Computed values

When orthorhombic Ba-Zn-Ag-Al compound Ba4ZnAg2Al [Pmm2] is calculated with r²SCAN (remark: doubtful: the cell and its end members may not have kept one structure), the enthalpy of mixing ΔH_mix from the Pmm2 end members Ba4Zn3Al and Ba4Ag3Al is 15.44 meV per atom.